| crystal | space group | theory | bulk modulus [GPa] |
|---|---|---|---|
| TaTiGe2 | R-3m, No. 166 | PBEsol | 140 |
| HgMgS2 | P3m1 | PET-MAD-S 1.6 (machine-learned potential) | 56 |
| NbHf3C4 | Pm-3m, No. 221 | PBE | 256 |
| GaAl2P2As | I-4m2 | GFN1-xTB (tight binding) | 68 |